Computed values

DFT-r2SCAN gives ErScO3 (R3c) (no spin) a formation enthalpy of -3.9 eV/atom.

r²SCAN+rVV10 gives K3HTe (Pm-3m) a pressure derivative of the average refractive index (dn/dP) of 9.79 10⁻³ per GPa, a maximum stress-optic constant C of 11.1 per TPa, a highest AO figure of merit for longitudinal acoustic waves of 2.35 10⁻¹⁵ s³/kg and a maximum Brillouin figure of merit n⁷p²/(ρv) of 56.2 10⁻⁹ m² s/kg.

Boltzmann equation in PET-MAD, on a structure that the potential relaxed and DFT didn't gives YSbO4 (P2/c, No. 13) (temperature: 300) an off-diagonal fraction κ_OD/κ_L at 300 K (phonon Boltzmann transport, MLFF) of 4 %, a fractional four-phonon scattering rate Γ_4/Γ_tot of heat-carrying phonons at 300 K from the Boltzmann transport equation (BTE) using an ML interatomic potential of 7 % and a Λ_50 at 300 K (phonon BTE, MLIP) of 18.3 nm.

Boltzmann equation in r²SCAN gives NbCs2SbO6 (P2_1/m, No. 11) (temperature: 300) a directionally averaged lattice contribution to the thermal conductivity at 300 K (DFT, r2SCAN) of 1.13 W/(m·K).

DFT-HSE06 gives AuMn2RbAs2 (I4/mmm, No. 139) a computed bandgap energy of 1.2 eV.

DFT-r2SCAN gives HfGa5Sm3O14 (P1, No. 1) (remark: 4f levels left out) a computed E_g^dir of 4.20 eV.

DFT-HSE06 predicts that FeSeS (Pmn2_1, No. 31) has a computed bandgap energy of 1.9 eV.

r²SCAN+D3 gives NaNH2 (C2/c) a total magnetic moment per atom of 0.0 μB/atom.

DFT-PBEsol gives tetragonal SnP a phonon contribution to the resistivity at T = 300 K along the best-conducting axis of 5.59 uOhm cm, a resistivity anisotropy ρ_max/ρ_min of 5.05, a Ziman resistivity ρ_e-ph at T = 77 K of 1.01 uOhm cm, a temperature coefficient of the phonon-limited resistivity at 300 K of 0.376 % per K, a τ_Drude(300 K) of 11.5 fs and a plasma frequency (PBEsol) of 7.47 eV.

DFT-r2SCAN predicts that AgAcBaO3 (Imm2, No. 44) has a cell volume per atom of 20 Å^3/atom.

DFT-HSE06 predicts that TaRb3O4 (Cm, No. 8) has a computed E_g^dir of 5.05 eV.

DFT-r2SCAN predicts that TiTaMo3S10 (Cm) (wavelength: 633, thickness: 10) has a colour coordinate b* of -4, a chroma C* of 5, a flat-surface solar absorptance of 68 %, a luminous transmittance in daylight (10 nm film) of 45 %, a width of the spectral range with hyperbolic behavior of 0.00 eV and a reflectance contrast between polarisations at 633 nm of 17 points.